MACE-MPA-0 (machine-learned potential) run on HfGe2SiO8 (No. 12), neutral O vacancy defect (next to 2 Ge and 1 Si), 24-site supercell, all Δμ = 0 relative to the elemental phases finished: formation energy E_f = 4.2 eV
DFT (LDA) run on Hf4Bi2AsP (P-3m1), neutral Hf vacancy (next to 3 P), 32-atom cell, from the pure elements (remark: doubtful: it includes the strain energy of another functional's geometry) finished: formation energy E_f = 3.0 eV
PET-OMat-S (machine-learned potential) run on W2SSeTe2 (No. 156), neutral S vacancy defect, 24-site supercell, all Δμ = 0 relative to the elemental phases (remark: doubtful: it includes the strain energy of another functional's geometry) finished: formation energy E_f = 3.5 eV
DFT-HSE06 run on Hg4SSe2Te (No. 121), neutral antisite Se on the S sublattice, 32-site supercell, all Δμ = 0 relative to the elemental phases (remark: doubtful: it includes the strain energy of another functional's geometry) finished: formation energy E_f = -0.2 eV
DFT-PBEsol run on Ta6WC7 (No. 2), neutral B interstitial defect, 42-site supercell, all Δμ = 0 relative to the elemental phases (remark: doubtful: it relaxed to a cell whose proportions differ from the given one's by over 8%) finished: formation energy E_f = 2.9 eV
SevenNet-0 (machine-learned potential) run on AgCuF6 (No. 149), neutral Ag self-interstitial, 24-site supercell, all Δμ = 0 relative to the elemental phases finished: formation energy E_f = -2.0 eV
PET-OMAD-S (machine-learned potential) run on TiNi2CuAl2 (No. 38), neutral Al vacancy defect (next to 4 Al, 2 Cu, 6 Ni and 2 Ti), 24-site supercell, all Δμ = 0 relative to the elemental phases finished: formation energy E_f = 2.0 eV
DFT-PBEsol run on Pb4SnTe5 (Immm), neutral Cu interstitial, 30-atom cell, from the pure elements finished: formation energy E_f = 1.1 eV
DFT-HSE06 run on Yb2SnGe2 (P4/mbm), neutral Sn vacancy, 30-atom cell, from the pure elements (remark: doubtful: it includes the strain energy of another functional's geometry) finished: formation energy E_f = 1.0 eV
DFT (LDA) run on HfZrSn2S8 (No. 12), neutral Hf self-interstitial, 24-site supercell, all Δμ = 0 relative to the elemental phases (remark: doubtful: it includes the strain energy of another functional's geometry) finished: formation energy E_f = -4.5 eV
r²SCAN+SOC run on BaCa3Al8 (No. 156), neutral antisite Ca on the Al sublattice (site 2 of 4), 36-site supercell, all Δμ = 0 relative to the elemental phases (remark: doubtful: it includes the strain energy of another functional's geometry) finished: formation energy E_f = 0.8 eV
DFT (LDA) run on potassium hydride (No. 225), neutral H vacancy defect, 32-atom supercell, H-rich conditions (remark: doubtful: it includes the strain energy of another functional's geometry) finished: formation energy E_f = 1.1 eV
PET-OMat-S (machine-learned potential) run on Zr3Mn8Ga (No. 156), neutral Zr vacancy defect (next to 1 Ga, 12 Mn and 3 Zr), 36-site supercell, all Δμ = 0 relative to the elemental phases finished: formation energy E_f = 3.5 eV
PET-OMat-S (machine-learned potential) run on UCu5 (No. 216), neutral Cu vacancy defect (16-fold site), 24-atom supercell, U-rich conditions finished: formation energy E_f = 1.5 eV
r²SCAN+SOC run on RhPd2In4 (No. 139), neutral antisite Rh on the Pd sublattice, 28-site supercell, all Δμ = 0 relative to the elemental phases (remark: doubtful: it includes the strain energy of another functional's geometry) finished: formation energy E_f = 0.0 eV
DFT-HSE06 run on Ta3Nb3W2C4 (No. 156), neutral Ta vacancy defect (site 2 of 3), 48-site supercell, all Δμ = 0 relative to the elemental phases (remark: doubtful: it includes the strain energy of another functional's geometry) finished: formation energy E_f = 5.2 eV